At the PBEsol, at 300 K with vibrations level, Na3TmTl4 (Im-3m, No. 229) shows a PBEsol volume at room temperature including vibrational effects of 25.98 Å3/atom.
At the PBEsol level, HfRhGe (P-62m, No. 189) shows a cell volume per atom of 16 Å3/atom.